Relaxed structures from a DFT study of Sc on Ga's site at the threading screw (c-type) dislocation in GaN (P63mc)

They can include metastable forms and reference structures, such as a clean host or a free molecule. Learned potentials proposed many of the starting structures, and made any amorphous part.

The defect in the dipole's cell (Ga335N336Sc, charge -2), relaxed in r2SCAN:
672
Lattice="17.5781 -19.2567 2.5678 20.6375 19.2567 -2.5087 0 0 10.3674" pbc="T T T"
N 15.383 13.296 -1.39
N 16.968 10.534 -1.337
N 23.314 10.562 -1.304
N 24.896 13.328 -1.294
N 20.14 10.552 -1.243
N 18.55 13.31 -1.191
N 21.724 13.322 -1.163
N 20.121 16.081 -0.952
N 23.294 16.092 -0.994
Ga 13.749 8.699 -0.913
Ga 26.522 8.729 -0.892
Ga 15.347 11.451 -0.797
Ga 15.342 5.95 -0.654
Ga 24.923 5.988 -0.676
Ga 16.941 8.702 -0.68
Ga 23.33 8.727 -0.667
Ga 24.926 11.476 -0.734
Ga 20.135 8.718 -0.595
Ga 18.537 11.458 -0.618
Ga 21.732 11.469 -0.598
Ga 16.938 14.205 -0.575
Ga 18.539 5.964 -0.504
Ga 21.73 5.982 -0.508
Ga 20.129 14.211 -0.462
Ga 23.323 14.221 -0.512
N 4.249 3.242 -0.255
Ga 16.951 3.213 -0.32
Ga 20.14 3.226 -0.269
Ga 23.317 3.254 -0.335
Ga 18.521 16.955 -0.248
Ga 21.706 16.964 -0.229
Ga 12.197 0.462 0.025
Ga 15.382 0.467 -0.002
Ga 18.563 0.471 0.014
Ga 21.731 0.483 0.029
Ga 24.857 0.535 0.004
N 32.827 3.218 -0.021
N 7.493 3.231 0.054
N 9.262 0.384 0.233
Ga 2.634 2.288 0.227
Ga 17.007 -2.284 0.33
Ga 5.828 2.286 0.349
Ga 23.381 -2.258 0.407
Ga 34.465 2.261 0.368
N 28.243 -3.166 0.513
Ga 13.825 -2.284 0.484
N 9.05 5.954 0.502
N 31.24 5.98 0.458
Ga 31.269 2.248 0.62
N 29.621 3.258 0.606
Ga 26.56 -2.219 0.657
N 10.619 8.706 0.7
N 29.657 8.733 0.728
Ga 24.98 -5.011 0.805
N 8.948 -3.147 0.774
N 10.736 3.218 0.803
Ga 32.874 5.019 0.832
N 7.43 -5.926 0.915
Ga 12.243 -5.023 0.907
Ga 10.634 -2.244 0.937
Ga 9.05 2.384 0.865
Ga 7.394 5.032 0.87
N 28.066 5.971 0.921
N 12.221 5.947 0.973
N 13.792 8.698 1.042
Ga 10.651 -7.771 1.136
Ga 26.567 -7.78 1.091
N 31.391 -3.176 1.145
N 26.484 8.734 1.064
Ga 28.15 -4.998 1.206
Ga 8.985 7.78 1.152
N 15.391 11.441 1.156
N 24.899 11.497 1.221
N 5.813 -3.165 1.312
N 26.514 3.171 1.34
Ga 29.725 5.043 1.3
N 15.371 5.922 1.303
N 24.905 5.955 1.28
N 16.963 8.688 1.274
N 23.314 8.721 1.288
N 18.553 11.464 1.335
Ga 9.063 -4.985 1.36
N 13.801 3.138 1.441
Ga 10.581 5.025 1.39
N 21.724 5.955 1.447
N 20.136 8.709 1.358
N 21.726 11.48 1.356
N 16.978 14.223 1.379
N 23.309 14.252 1.443
Ga 7.478 -7.771 1.494
Ga 29.739 -7.789 1.452
N 34.529 -3.178 1.511
Ga 29.748 -2.213 1.529
N 18.549 5.935 1.451
Ga 12.162 7.787 1.54
Ga 28.115 7.805 1.538
N 20.139 14.235 1.491
N 28.408 0.452 1.596
N 16.97 3.167 1.636
N 23.316 3.206 1.62
Ga 31.33 -5.04 1.687
N 7.163 -0.373 1.661
N 20.147 3.182 1.686
Ga 13.756 10.536 1.65
Ga 26.523 10.566 1.712
N 18.549 16.992 1.706
N 21.714 17.001 1.725
Ga 5.877 -5.032 1.782
N 1.029 -0.41 1.848
N 4.166 -0.391 1.802
N 32.914 -0.39 1.848
Ga 28.203 2.346 1.783
Ga 26.536 5.052 1.813
Ga 15.346 7.782 1.843
Ga 24.933 7.809 1.847
Ga 15.369 13.257 1.841
Ga 7.397 -2.255 1.887
N 36.081 -0.414 1.911
N 24.898 0.456 1.944
Ga 13.75 5.027 1.871
Ga 16.95 10.527 1.894
Ga 23.335 10.559 1.926
Ga 24.929 13.318 1.934
N 29.619 -0.275 2.007
N 12.249 0.285 1.982
N 15.409 0.394 1.954
N 18.579 0.419 1.969
N 21.751 0.428 1.985
Ga 18.543 7.791 2
Ga 21.736 7.809 2.003
Ga 20.14 10.548 1.988
Ga 18.543 13.287 2.039
Ga 32.915 -2.3 2.142
Ga 12.229 2.218 2.057
Ga 16.947 5.042 2.102
Ga 23.333 5.072 2.09
Ga 21.735 13.302 2.067
N 18.614 -16.022 2.244
Ga 4.25 -2.28 2.184
N 2.621 2.352 2.183
Ga 20.143 5.053 2.168
Ga 23.323 16.057 2.233
N 15.405 -16.029 2.293
N 17.016 -2.338 2.284
N 20.206 -2.327 2.273
Ga 8.806 0.344 2.308
Ga 15.379 2.288 2.322
Ga 24.919 2.336 2.284
N 34.451 2.34 2.328
N 5.803 2.38 2.298
Ga 20.128 16.042 2.276
N 13.837 -2.364 2.436
N 23.411 -2.316 2.365
Ga 18.56 2.301 2.404
Ga 21.745 2.312 2.404
N 17.004 -13.289 2.496
N 20.214 -13.283 2.507
N 18.613 -5.072 2.491
N 21.811 -5.061 2.546
N 13.795 -13.289 2.642
N 18.61 -10.548 2.605
N 17.012 -7.814 2.631
N 20.213 -7.806 2.622
N 15.42 -5.082 2.586
N 26.649 -2.309 2.647
Ga 2.604 0.462 2.584
Ga 5.719 0.474 2.581
N 31.24 2.406 2.603
N 23.425 -13.287 2.69
N 15.405 -10.552 2.679
N 21.816 -10.544 2.686
Ga 16.999 -0.454 2.707
Ga 20.171 -0.445 2.713
Ga 23.357 -0.419 2.743
Ga 34.497 0.44 2.675
Ga 31.404 0.531 2.65
Ga 37.662 0.453 2.659
Ga 17.019 -16.974 2.793
N 13.814 -7.815 2.792
N 23.413 -7.798 2.764
N 25.008 -5.044 2.759
Ga 13.842 -0.462 2.758
Sc 26.703 -0.257 2.785
N 8.959 2.269 2.819
N 7.422 5.061 2.824
N 32.846 5.076 2.788
N 12.204 -10.534 2.901
N 25.015 -10.548 2.92
N 12.232 -5.092 2.859
N 10.679 -2.423 2.896
N 26.601 -7.796 3.047
Ga 18.615 -3.202 2.986
Ga 21.804 -3.187 3.028
Ga 4.202 3.213 2.972
Ga 15.419 -14.229 3.115
Ga 18.608 -14.222 3.054
Ga 21.794 -14.22 3.144
N 10.61 -7.771 3.094
Ga 15.443 -3.212 3.071
Ga 10.717 -0.536 3.108
N 9.031 7.77 3.11
Ga 17.016 -11.472 3.233
Ga 20.202 -11.466 3.239
Ga 17.027 -5.962 3.207
Ga 20.209 -5.951 3.19
N 28.202 -5.063 3.163
Ga 25.011 -3.154 3.214
Ga 32.87 3.194 3.203
Ga 15.43 -8.721 3.34
Ga 18.614 -8.713 3.258
Ga 21.798 -8.706 3.328
Ga 23.391 -5.939 3.324
N 9.01 -4.993 3.321
Ga 7.377 3.179 3.267
N 29.62 5.011 3.264
Ga 13.828 -11.471 3.379
Ga 23.385 -11.467 3.404
N 29.786 -7.798 3.409
Ga 13.853 -5.975 3.383
Ga 12.302 -3.241 3.365
N 10.627 4.976 3.351
Ga 24.975 -8.709 3.546
N 7.433 -7.755 3.451
N 29.918 -2.483 3.475
N 12.205 7.755 3.498
N 28.065 7.791 3.494
Ga 12.24 -8.704 3.565
Ga 26.556 -5.947 3.621
N 31.415 -5.088 3.635
N 13.792 10.529 3.606
Ga 10.654 -11.462 3.672
Ga 10.655 -5.935 3.724
N 5.844 -4.981 3.74
Ga 28.179 -3.229 3.728
Ga 8.979 5.926 3.726
Ga 31.281 5.93 3.687
N 26.487 10.562 3.668
N 7.428 -2.173 3.846
N 27.892 2.15 3.785
N 13.796 4.987 3.829
N 26.459 5.021 3.77
N 15.377 7.765 3.798
N 24.896 7.796 3.801
N 16.968 10.534 3.847
N 15.383 13.298 3.792
Ga 9.064 -8.695 3.896
Ga 28.149 -8.712 3.876
Ga 29.585 3.169 3.861
Ga 10.573 8.7 3.927
N 20.14 10.552 3.941
N 23.314 10.56 3.879
N 24.896 13.327 3.889
Ga 29.748 -5.968 4.042
Ga 9.08 -3.166 3.978
N 12.244 2.176 4.001
Ga 10.568 3.14 3.998
N 23.303 5.036 4.043
N 18.553 7.78 3.953
N 21.725 7.794 3.956
Ga 29.7 8.714 3.955
N 18.548 13.311 3.993
N 21.723 13.322 4.021
Ga 7.478 -5.931 4.143
N 32.987 -2.272 4.091
N 4.255 -2.233 4.14
Ga 29.72 -0.685 4.074
N 16.966 5.013 4.056
N 20.138 5.027 4.121
Ga 28.101 5.964 4.15
N 24.861 2.26 4.246
Ga 12.154 5.932 4.2
N 20.118 16.082 4.231
N 23.293 16.092 4.189
N 15.384 2.246 4.276
Ga 13.75 8.699 4.271
Ga 26.521 8.725 4.293
Ga 31.386 -3.3 4.39
N 18.556 2.264 4.358
N 21.721 2.273 4.358
Ga 15.347 11.451 4.386
Ga 24.926 11.475 4.45
Ga 5.896 -3.176 4.538
N 2.645 0.501 4.537
N 5.849 0.535 4.514
Ga 15.343 5.949 4.53
Ga 24.924 5.978 4.508
Ga 16.941 8.702 4.503
Ga 23.331 8.724 4.517
N 31.298 0.396 4.611
N 34.492 0.479 4.629
N 37.674 0.491 4.613
Ga 26.496 3.224 4.571
Ga 20.136 8.717 4.588
Ga 18.537 11.459 4.566
Ga 21.733 11.468 4.586
Ga 16.936 14.208 4.609
N 17.01 -16.917 4.75
Ga 34.523 -3.23 4.739
N 13.777 -0.511 4.714
N 16.975 -0.492 4.661
N 20.153 -0.485 4.667
N 23.307 -0.485 4.703
Ga 13.742 3.199 4.665
Ga 18.54 5.963 4.68
Ga 21.732 5.977 4.677
Ga 20.129 14.212 4.721
Ga 23.323 14.221 4.672
N 26.395 -0.545 4.85
Ga 23.32 3.235 4.85
N 18.599 -3.229 4.941
Ga 7.506 -0.406 4.901
N 4.248 3.242 4.929
Ga 16.951 3.213 4.863
Ga 20.14 3.225 4.914
Ga 18.519 16.956 4.936
N 18.606 -14.174 5.008
N 15.394 -3.235 5.027
N 21.803 -3.226 4.985
Ga 4.258 -0.45 5.036
Ga 28.013 0.442 5.036
Ga 21.705 16.964 4.954
N 15.406 -14.18 5.07
N 21.802 -14.165 5.097
N 20.212 -5.965 5.144
Ga 1.057 -0.461 5.076
Ga 32.886 -0.506 5.067
Ga 36.084 -0.475 5.138
N 10.464 -0.408 5.09
N 17.007 -11.443 5.186
N 20.209 -11.438 5.192
N 18.611 -8.704 5.211
N 17.007 -5.969 5.161
N 25.015 -3.229 5.176
Ga 12.197 0.462 5.209
Ga 15.382 0.466 5.182
Ga 18.563 0.47 5.198
Ga 21.732 0.481 5.21
Ga 24.874 0.489 5.223
N 7.492 3.231 5.237
N 32.81 3.211 5.165
N 13.804 -11.444 5.334
N 15.405 -8.706 5.293
N 21.815 -8.705 5.282
N 13.797 -5.965 5.339
N 23.418 -5.966 5.281
N 12.167 -3.208 5.328
N 23.411 -11.448 5.358
N 9.262 0.384 5.417
Ga 2.633 2.288 5.41
Ga 15.418 -16.061 5.52
Ga 18.603 -16.05 5.472
N 12.199 -8.705 5.522
N 25.016 -8.716 5.502
Ga 17.006 -2.285 5.513
Ga 20.193 -2.28 5.5
Ga 5.827 2.286 5.533
N 10.604 -11.471 5.629
N 26.62 -5.957 5.581
Ga 23.381 -2.271 5.583
Ga 34.456 2.26 5.55
N 31.226 5.962 5.644
Ga 17.011 -13.304 5.725
Ga 20.194 -13.296 5.736
N 10.591 -5.937 5.683
Ga 18.61 -5.036 5.721
N 28.248 -3.173 5.692
Ga 13.825 -2.285 5.668
N 9.05 5.953 5.685
Ga 18.607 -10.546 5.835
N 28.198 -8.726 5.834
Ga 15.426 -5.04 5.816
Ga 21.797 -5.03 5.775
Ga 31.247 2.243 5.802
N 29.556 3.2 5.802
Ga 13.829 -13.305 5.868
Ga 23.378 -13.302 5.916
Ga 15.422 -10.55 5.909
Ga 21.793 -10.543 5.915
N 9.019 -8.702 5.852
Ga 17.018 -7.793 5.861
Ga 20.204 -7.788 5.851
Ga 26.552 -2.255 5.862
N 10.619 8.705 5.883
N 29.654 8.729 5.911
Ga 13.831 -7.794 6.023
Ga 23.389 -7.787 5.993
N 29.793 -5.955 5.999
Ga 24.977 -5.022 5.985
N 8.947 -3.148 5.957
Ga 9.05 2.384 6.048
N 10.736 3.217 5.987
Ga 32.869 5.014 6.017
Ga 12.235 -10.551 6.129
Ga 24.979 -10.552 6.148
N 7.43 -5.927 6.099
Ga 12.242 -5.025 6.091
Ga 10.633 -2.245 6.121
Ga 7.394 5.031 6.054
N 28.056 5.965 6.103
N 12.221 5.946 6.157
N 13.793 8.697 6.226
N 26.483 8.731 6.248
Ga 10.649 -7.774 6.321
Ga 26.568 -7.783 6.274
N 31.385 -3.171 6.325
Ga 8.985 7.779 6.336
N 15.393 11.436 6.339
Ga 28.153 -5.003 6.387
N 24.899 11.496 6.404
Ga 9.063 -4.986 6.544
N 5.813 -3.166 6.496
N 26.487 3.167 6.529
Ga 29.705 5.018 6.473
N 15.371 5.921 6.486
N 24.9 5.954 6.463
N 16.965 8.686 6.457
N 20.138 8.707 6.542
N 23.313 8.72 6.471
N 18.554 11.463 6.519
N 21.726 11.479 6.539
Ga 29.74 -7.791 6.636
N 13.802 3.137 6.625
Ga 10.581 5.024 6.574
N 18.55 5.933 6.634
N 21.727 5.949 6.631
N 16.979 14.221 6.562
N 23.31 14.251 6.626
Ga 7.478 -7.773 6.678
N 34.523 -3.173 6.696
Ga 29.74 -2.227 6.728
Ga 12.163 7.786 6.723
Ga 28.113 7.8 6.721
N 20.14 14.235 6.674
N 7.162 -0.373 6.845
N 16.971 3.166 6.82
N 23.324 3.184 6.806
Ga 13.756 10.535 6.834
Ga 31.331 -5.038 6.869
N 20.15 3.179 6.87
Ga 26.523 10.564 6.896
N 18.552 16.992 6.889
N 21.716 17.001 6.908
Ga 5.877 -5.032 6.965
N 1.026 -0.41 7.031
N 4.165 -0.391 6.986
N 32.884 -0.377 7.037
N 28.279 0.346 6.957
Ga 28.128 2.299 7.029
Ga 26.528 5.051 6.995
Ga 15.346 7.782 7.026
Ga 24.931 7.808 7.03
Ga 15.374 13.251 7.025
Ga 7.397 -2.255 7.07
N 36.072 -0.413 7.095
N 15.411 0.393 7.138
Ga 13.75 5.026 7.055
Ga 16.952 10.524 7.078
Ga 23.335 10.558 7.109
Ga 24.93 13.317 7.117
N 29.582 -0.298 7.227
N 12.249 0.285 7.166
N 18.584 0.418 7.153
N 21.767 0.424 7.167
N 24.967 0.417 7.188
Ga 12.229 2.217 7.24
Ga 18.544 7.79 7.184
Ga 21.738 7.805 7.186
Ga 20.141 10.546 7.172
Ga 18.545 13.285 7.222
Ga 32.907 -2.293 7.326
Ga 16.948 5.041 7.286
Ga 23.335 5.061 7.271
Ga 21.735 13.301 7.25
N 18.612 -16.022 7.428
Ga 4.25 -2.28 7.368
N 2.62 2.352 7.366
Ga 20.143 5.051 7.352
Ga 23.324 16.056 7.417
N 15.399 -16.03 7.477
N 17.016 -2.338 7.468
N 20.208 -2.327 7.456
N 23.413 -2.327 7.544
Ga 8.806 0.344 7.492
Ga 15.379 2.287 7.506
Ga 24.932 2.32 7.481
N 34.449 2.344 7.51
N 5.803 2.38 7.482
Ga 20.13 16.041 7.459
N 13.837 -2.364 7.62
Ga 18.561 2.3 7.588
Ga 21.747 2.308 7.59
N 17.002 -13.29 7.679
N 20.212 -13.284 7.691
N 18.613 -5.072 7.675
N 21.811 -5.064 7.729
N 13.79 -13.293 7.825
N 18.609 -10.549 7.789
N 17.011 -7.814 7.814
N 20.213 -7.807 7.805
N 15.419 -5.083 7.77
N 26.647 -2.348 7.836
Ga 2.603 0.462 7.768
Ga 5.718 0.474 7.765
Ga 37.658 0.453 7.842
N 31.236 2.432 7.79
N 23.425 -13.288 7.874
N 15.403 -10.554 7.863
N 21.815 -10.545 7.87
N 23.413 -7.8 7.948
N 25.009 -5.052 7.943
Ga 13.844 -0.462 7.942
Ga 17.002 -0.454 7.891
Ga 20.177 -0.446 7.897
Ga 23.359 -0.436 7.933
Ga 34.486 0.443 7.856
Ga 31.378 0.552 7.857
Ga 17.015 -16.975 7.976
N 13.812 -7.817 7.976
N 12.232 -5.092 8.043
Ga 26.57 -0.436 7.984
N 8.959 2.269 8.003
N 7.422 5.061 8.007
N 32.851 5.084 7.972
N 12.199 -10.54 8.085
N 25.015 -10.549 8.104
N 10.679 -2.423 8.08
Ga 18.607 -14.222 8.238
N 26.601 -7.799 8.23
Ga 18.615 -3.202 8.17
Ga 21.802 -3.19 8.213
Ga 4.202 3.213 8.155
Ga 15.416 -14.23 8.298
Ga 21.793 -14.22 8.328
N 10.609 -7.773 8.277
N 28.2 -5.069 8.346
Ga 15.443 -3.212 8.254
Ga 10.718 -0.536 8.292
N 9.031 7.77 8.294
Ga 17.015 -11.473 8.416
Ga 20.202 -11.466 8.423
Ga 18.613 -8.714 8.442
Ga 17.027 -5.963 8.39
Ga 20.208 -5.952 8.374
Ga 24.996 -3.172 8.406
Ga 32.879 3.202 8.387
N 29.634 5.052 8.43
Ga 15.43 -8.722 8.523
Ga 21.797 -8.707 8.512
Ga 23.39 -5.943 8.509
N 9.01 -4.994 8.504
Ga 12.302 -3.242 8.549
Ga 7.376 3.179 8.45
N 10.627 4.976 8.535
Ga 13.826 -11.474 8.562
Ga 23.384 -11.468 8.588
N 7.432 -7.756 8.635
N 29.786 -7.801 8.593
Ga 13.852 -5.976 8.567
Ga 12.238 -8.708 8.748
Ga 24.974 -8.711 8.73
N 29.93 -2.519 8.666
N 12.204 7.755 8.681
N 28.067 7.801 8.678
Ga 26.556 -5.953 8.806
N 31.421 -5.099 8.817
N 13.791 10.529 8.79
Ga 10.648 -11.471 8.853
Ga 10.655 -5.936 8.907
N 5.845 -4.982 8.923
Ga 28.185 -3.24 8.922
Ga 8.979 5.927 8.91
Ga 31.292 5.951 8.867
N 26.487 10.566 8.851
N 7.428 -2.173 9.029
N 27.966 2.273 8.977
Ga 29.649 3.232 9.038
N 13.796 4.987 9.012
N 26.462 5.046 8.95
N 15.377 7.765 8.982
N 24.895 7.804 8.985
Ga 9.063 -8.698 9.079
Ga 28.15 -8.714 9.06
N 18.553 7.78 9.137
N 21.724 7.798 9.139
Ga 10.572 8.7 9.111
Ga 29.703 8.72 9.138
Ga 29.749 -5.97 9.225
Ga 9.08 -3.167 9.162
N 12.244 2.176 9.185
Ga 10.568 3.14 9.181
N 16.966 5.013 9.24
N 23.302 5.047 9.223
Ga 7.478 -5.932 9.326
N 32.992 -2.272 9.274
N 4.255 -2.233 9.323
Ga 29.75 -0.727 9.281
N 20.138 5.028 9.305
Ga 28.109 5.976 9.332
N 24.867 2.3 9.428
Ga 12.153 5.932 9.384
N 15.384 2.246 9.459
N 18.557 2.265 9.542
N 21.724 2.276 9.543
Ga 31.402 -3.317 9.58
Ga 5.897 -3.177 9.721
N 2.648 0.502 9.72
N 5.85 0.535 9.697
N 16.975 -0.492 9.845
N 20.153 -0.483 9.85
N 31.322 0.406 9.806
N 34.505 0.483 9.808
N 37.679 0.491 9.796
Ga 13.742 3.199 9.848
Ga 26.506 3.26 9.752
N 17.009 -16.917 9.933
Ga 34.528 -3.232 9.922
N 13.777 -0.511 9.898
N 23.304 -0.482 9.877
N 26.41 -0.446 9.953
Ga 28.057 0.535 10.048
N 18.601 -3.228 10.124
Ga 7.507 -0.406 10.084
N 18.606 -14.174 10.192
N 15.395 -3.234 10.21
N 21.807 -3.222 10.169
Ga 32.904 -0.506 10.25
Ga 4.26 -0.45 10.219
N 15.407 -14.179 10.253
N 21.802 -14.165 10.281
N 17.008 -5.968 10.344
N 20.214 -5.963 10.328
Ga 1.06 -0.462 10.26
Ga 36.091 -0.475 10.321
N 10.465 -0.408 10.273
N 17.008 -11.442 10.37
N 20.21 -11.437 10.376
N 18.612 -8.703 10.395
N 25.021 -3.209 10.366
N 13.807 -11.441 10.517
N 23.411 -11.447 10.542
N 15.407 -8.705 10.477
N 21.817 -8.702 10.466
N 13.798 -5.963 10.523
N 23.422 -5.96 10.465
N 12.168 -3.207 10.511
Ga 15.418 -16.06 10.703
Ga 18.603 -16.05 10.656
N 12.201 -8.7 10.705
N 25.016 -8.714 10.686
Ga 20.194 -2.278 10.684
N 10.61 -11.456 10.81
N 26.62 -5.954 10.765
Ga 17.012 -13.303 10.908
Ga 20.195 -13.295 10.92
N 10.592 -5.935 10.866
Ga 18.611 -5.035 10.904
Ga 18.608 -10.545 11.019
N 9.021 -8.697 11.035
N 28.197 -8.725 11.018
Ga 17.019 -7.792 11.045
Ga 20.205 -7.787 11.035
Ga 15.427 -5.039 11
Ga 21.798 -5.027 10.959
Ga 13.833 -13.301 11.052
Ga 23.378 -13.301 11.1
Ga 15.425 -10.548 11.092
Ga 21.794 -10.542 11.099
Ga 13.833 -7.791 11.206
Ga 23.391 -7.783 11.177
N 29.791 -5.952 11.182
Ga 24.979 -10.551 11.332
Ga 12.24 -10.544 11.312
